Within optPBE-vdW, Pd1 S2 Se4 V2 in C2/m, no. 12 is found to have a density of states N(E) averaged over approximately EF ± 0.2 eV of 0.283 states/eV per atom.
Cu2 Ge1 S2 Te1 in Imm2, no. 44 was studied in r2SCAN+rVV10, where its electron band mass equals 0.25 mₑ.
An Au atom occupying a Sn lattice site in stannite-type Cu2HgSnTe4 (1 out of 4) was studied in HSE06 (remark: doubtful: it includes the strain energy of another functional's geometry), where its substitution energy E_sub equals 1.77 eV.
A neutral missing C atom (next to 6 Nb) in C4 Nb3 Ta1 in Pm-3m, no. 221 (vs. pure elements, 32 atoms/cell) was studied in PBEsol (remark: doubtful), where its energy of formation equals 0.18 eV.